1. intermetallic Re3Ru5 (P-6m2): DFT (PBEsol) E_f -0.06 eV atom⁻¹
2. Ba4Zn3CdSn4 (Imm2): r2SCAN+SOC (remark: doubtful: it includes the strain energy of another functional's geometry) enthalpy of mixing ΔH_mix from the P63/mmc end members BaZnSn and BaCdSn 5.681 meV per atom
3. strontium lanthanum cobalt nitride SrLaCo2N2 (P-4m2): PET-OMat-S (machine-learned potential) E_f -0.71 eV atom⁻¹
4. cadmium tin sulfide CdSnS2 (P4/mmm): DFT-LDA DOS near EF (about ±0.4 eV) 0.182 states/eV per atom
5. iron gold carbide Fe2AuC (C2/m): rev-vdW-DF2 net magnetization 0.84 μB/atom
6. CN3Ti2V2 (Cmmm): r2SCAN meta-GGA electrical resistivity at 300 K 40.4 μΩ·cm
7. intermetallic YRhIn2 (Cmcm): rev-vdW-DF2 (remark: doubtful) DOS near EF (about ±0.2 eV) 0.562 states/eV per atom
8. Ga2PSb (P-4m2): PET-OMAD-S+D3(BJ) (machine-learned potential) κl,avg (300 K) 22.81 W/(m K), κL perpendicular to c at 300 K 24.60 W/(m K), lattice thermal conductivity κL along c at 300 K 19.24 W/(m K), average lattice thermal conductivity of the isotopically pure crystal at 300 K 23.41 W/(m K)
9. intermetallic Pd3In (Pm-3m), +0.8% [110] uniaxial strain: r2SCAN meta-GGA (remark: without LO-TO splitting) maximum zone-center phonon frequency (no LO-TO splitting) 196 cm^-1
10. AlBP2 (P3m1): DFT (PBEsol) (remark: without LO-TO splitting) maximum zone-center phonon frequency (no LO-TO splitting) 695 cm^-1
11. intermetallic V4CoAg (P4/mmm): r2SCAN meta-GGA minimum optical phonon frequency ω_min at the Γ point (imaginary modes negative) 61.43 cm^-1
12. molybdenum ruthenium iridium oxide MoRuIrO6 (P3m1), (0001)-plane biaxial strain: +1%: r2SCAN meta-GGA a-axis lattice constant 3.515 angstrom, c-axis lattice parameter 8.243 angstrom, density 9.133 g/cc, average nearest-neighbour interatomic distance 2.072 angstrom, shortest bond length from O to its first coordination sphere 2.031 angstrom, longest O–neighbour distance in the first coordination sphere 2.484 angstrom
13. intermetallic InNbCu4 (F-43m): r2SCAN meta-GGA (remark: doubtful) DOS near EF (about ±0.2 eV) 0.505 states/eV per atom, maximum site-projected spin moment 1.413 μB
14. barium strontium tin sulfide BaSrSn2S4 (P2/m): r2SCAN meta-GGA E_f -1.38 eV atom⁻¹
15. CuZnGa (P-62m): PET-OMat-S (machine-learned potential) polycrystalline shear modulus in the Voigt-Reuss-Hill approximation 21.27 GPa, aggregate Young's modulus Y (VRH) 58.60 GPa, elastic constant C11 134.2 GPa, elastic constant C12 69.70 GPa, elastic constant C13 58.34 GPa, elastic constant C33 94.82 GPa
16. CdS2SeZn2 (C222): PET-MAD-S 1.6 (machine-learned potential) (remark: without LO-TO splitting) maximum zone-center phonon frequency (no LO-TO splitting) 319 cm^-1